Computed values

Compound; Symmetry; Case; Theory; Average DOS within approximately ±0.2 eV of the Fermi level [states/eV per atom]
(11-20) Pt2SnBi surface; P-6m2; film thickness 6.4 Å; GGA-PBEsol; 0.626